Simulation summary

orthorhombic Cs2 Cu1 Nb1 Te4 (Fddd) by r2SCAN+rVV10 → average Bader volume per Cs atom 40.2 Å³, average Bader volume per Cu atom 16.5 Å³, average Bader volume per Nb atom 17.8 Å³, average Bader volume per Te atom 48.7 Å³
rhombohedral C5 Nb1 Ta2 Ti2 (R3m) by r2SCAN meta-GGA → shortest Ti–C bond length 2.18 Å, shortest Ta–C bond length 2.21 Å, shortest Nb–C bond length 2.22 Å